Simulation summary

According to EAM (force field), Ag1 Al4 in R-3m, #166 (remark: without LO-TO splitting) has a highest zone-center phonon frequency of 289 cm-1.
At the PBEsol level, AgGaSeTe in Cc (at 1.5 GPa) (remark: without LO-TO splitting) shows a highest zone-center phonon frequency of 238 cm-1.
At the PET-OMAD-S (machine-learned potential) level, Ag4 Mg2 Sr1 in I4/mmm, #139 (remark: without LO-TO splitting) shows a highest zone-center phonon frequency of 351 cm-1.
According to r²SCAN+rVV10, Hf1 O6 Si1 Sn2 in R3, #146 (-3% equibiaxial strain in (0001)) (remark: without LO-TO splitting) has a highest zone-center phonon frequency of 752 cm-1.
At the CHGNet 0.3.0 (machine-learned potential) level, Ga4 P1 Sb3 in Cm, #8 (remark: without LO-TO splitting) shows a highest zone-center phonon frequency of 256 cm-1.
According to PET-OMat-S+D3(BJ) (machine-learned potential), Al3 Ga3 S3 Se2 Te1 in P31m, #157 (+1% equibiaxial strain in (0001)) (remark: without LO-TO splitting) has a highest zone-center phonon frequency of 410 cm-1.
At the r2SCAN level, MoSi2-type Zr2Pd (remark: without LO-TO splitting) shows a highest zone-center phonon frequency of 231 cm-1.
At the PBEsol level, Al1 Cl6 Cs2 Li1 in Fm-3m, #225 (remark: without LO-TO splitting) shows a highest zone-center phonon frequency of 337 cm-1.
At the PBEsol level, Al1 Cd1 N1 O1 in Pmc2_1, #26 (remark: without LO-TO splitting) shows a highest zone-center phonon frequency of 734 cm-1.
According to HSE12s, Hg1 Na1 Sb1 Se4 in I-4, #82 (constrained to the NaHgSbS4 lattice) (remark: without LO-TO splitting) has a highest zone-center phonon frequency of 275 cm-1.
According to PET-MAD-S 1.6 (machine-learned potential), Ba1 Ca1 Li2 Zn2 in P-3m1, #164 (remark: without LO-TO splitting) has a highest zone-center phonon frequency of 314 cm-1.
According to r2SCAN, Cd2GeSe4 in I-42m (remark: without LO-TO splitting) has a highest zone-center phonon frequency of 280 cm-1.